Calculated properties

hybrid DFT (HSE06) gives glassy Si0.43Ta0.39Mg0.18O2.015 (remark: a learned potential made the glass) a computed Eg including tail states of 4.943 eV.
r2SCAN+rVV10 gives glassy Ge0.43Si0.24Se0.33 (remark: a learned potential made the glass; its conductivities tend to be high) a Cahill-Watson-Pohl minimum thermal conductivity at T = 300 K of 0.53 W/mK, a Cahill–Pohl κ_min in the high-temperature limit of 0.56 W/mK, a longitudinal sound velocity vl of 3.91 km/s and a transverse sound speed cT of 2.28 km/s.
r2SCAN+rVV10 predicts that glassy Si0.27As0.07Sb0.08Se0.58 (remark: a learned potential made the glass; this method failed its lab check; its conductivities tend to be low) has a kAF (T = 100 K) of 0.127 W/mK, a kAF (T = 150 K) of 0.138 W/mK, a kAF (T = 200 K) of 0.144 W/mK, a kAF (T = 250 K) of 0.148 W/mK, a kAF (T = 400 K) of 0.153 W/mK and a kAF (T = 500 K) of 0.154 W/mK.
r2SCAN+rVV10 predicts that amorphous Si51Sr30Zr19 oxynitride with 19% N (remark: a learned potential made the glass) has an isochoric specific heat capacity from harmonic phonons at 500 K of 0.650 J g⁻¹ K⁻¹ and an isochoric specific heat capacity from harmonic phonons at 600 K of 0.682 J g⁻¹ K⁻¹.
r2SCAN+rVV10 predicts that glassy Si0.6B0.29Sr0.11O1.745 (remark: a learned potential made the glass) has a material density of 2.549 g/cm³, an elastic modulus (E) of 57.529 GPa, a mean coordination of the cations of 4.120, an average distance between bonded atoms of 1.766 Å and a formation energy of -2.897 eV/atom.
r2SCAN+rVV10 predicts that glassy Si0.21Te0.27Se0.52 (remark: a learned potential made the glass) has an isochoric specific heat capacity from harmonic phonons at 500 K of 0.297 J g⁻¹ K⁻¹ and an isochoric specific heat capacity from harmonic phonons at 600 K of 0.300 J g⁻¹ K⁻¹.
DFT (r2SCAN) predicts that melt-quenched amorphous Co0.59Sc0.06B0.35 (remark: a learned potential made the glass) has an isochoric specific heat capacity from harmonic phonons at 100 K of 0.219 J g⁻¹ K⁻¹, an isochoric specific heat capacity from harmonic phonons at 150 K of 0.327 J g⁻¹ K⁻¹, an isochoric specific heat capacity from harmonic phonons at 200 K of 0.400 J g⁻¹ K⁻¹, an isochoric specific heat capacity from harmonic phonons at 250 K of 0.450 J g⁻¹ K⁻¹, an isochoric specific heat capacity from harmonic phonons at 300 K of 0.486 J g⁻¹ K⁻¹ and an isochoric specific heat capacity from harmonic phonons at 400 K of 0.529 J g⁻¹ K⁻¹.
r2SCAN+rVV10 gives glassy silicon boron aluminum oxynitride (B/(Si+B+Al) = 0.37, Al/(Si+B+Al) = 0.14, N/(N+O) = 0.48) (remark: a learned potential made the glass) an isochoric specific heat capacity from harmonic phonons at 500 K of 1.05 J g⁻¹ K⁻¹ and an isochoric specific heat capacity from harmonic phonons at 600 K of 1.14 J g⁻¹ K⁻¹.